| Formula | Space group | Functional | Remark | Result |
|---|---|---|---|---|
| Cs2PbThS4 | #10 | r2SCAN+rVV10 | - | B/G 1.88; compressional wave velocity 3.58 km s⁻¹; transverse elastic wave velocity v_t 2.00 km s⁻¹; Debye-averaged speed of sound 2.22 km s⁻¹; Debye temperature T_D 209 K; minimum lattice thermal conductivity 0.42 W m-1 K-1 |
| MgSiAsP | #9 | r2SCAN meta-GGA | - | electric field gradient V_zz at Mg 1.31 ×10²¹ V/m²; EFG asymmetry (Mg) 0.07; Mg quadrupolar coupling magnitude 6.29 MHz; highest-frequency Mg NQR line 1.89 MHz; electric field gradient V_zz at Si 0.47 ×10²¹ V/m²; EFG asymmetry (Si) 0.49 |
| Y2IrAu3Al4 | #115 | r2SCAN meta-GGA | - | density of states at the Fermi level 0.48 per eV per atom |
| Ni2AuSn2Sb2 | R-3m | r2SCAN meta-GGA | - | density of states at the Fermi level 0.44 per eV per atom |
| In3Sn | #12 | r2SCAN meta-GGA | - | imaginary part of the dielectric constant due to interband transitions at 3 eV 5.6; imaginary part of the dielectric constant due to interband transitions at 5 eV 1.1 |
| KSrBiHfO6 | #216 | r2SCAN meta-GGA | - | energy separation between the two highest valence bands 0.00 eV |
| Rb2SrUSe4 | #10 | HSE06 hybrid DFT | - | calculated smallest direct gap 2.56 eV |
| Sr8Ga16S31 | P1 | r2SCAN meta-GGA | - | E_f -1.3 eV atom⁻¹ |
| Sr2Cu5Zn4 | #69 | r2SCAN meta-GGA | - | incompressibility 69 GPa |
| Mn3NiIr4 | #47 | r2SCAN meta-GGA | - | optical dielectric constant (real part, 633 nm) 5.2; imaginary relative permittivity (2nk) at 633 nm 39 |
| La4ScAg3 | #47 | r2SCAN meta-GGA | metallic, and in good metals electrons carry most of the heat | B/G 2.83; compressional wave velocity 3.24 km s⁻¹; transverse elastic wave velocity v_t 1.59 km s⁻¹; Debye-averaged speed of sound 1.78 km s⁻¹; Debye temperature T_D 174 K; minimum lattice thermal conductivity 0.38 W m-1 K-1 |
| SrP8N14 | Cmcm | r2SCAN meta-GGA | - | second-order elastic constant C11 294 GPa; second-order elastic constant C12 95.0 GPa; second-order elastic constant C13 62.5 GPa; second-order elastic constant C22 292 GPa; second-order elastic constant C23 55.8 GPa; second-order elastic constant C33 216 GPa |